Simulation summary

With hybrid DFT (HSE06), we obtain for Ag2Cu2Ni3 in C2/m (remark: doubtful: it relaxed to a cell whose proportions differ from the given one's by over 8%) an enthalpy of formation of 0.1 eV atom⁻¹.
Calculations on AlLa2Rh3 in R-3m with DFT-PBEsol (remark: without LO-TO splitting) yield a highest optical phonon frequency at Γ of 343 cm-1.
With SCAN0, we obtain for wurtzite-kesterite Ag2S4SiZn a computed VBM–CBM gap of 3.9 eV. As measured, it has a band gap of 3.28 eV (monoclinic, direct).
With DFT-PBEsol, we obtain for As2GaInORb2 in Cm (P = 1 GPa) a computed VBM–CBM gap of 1.0 eV.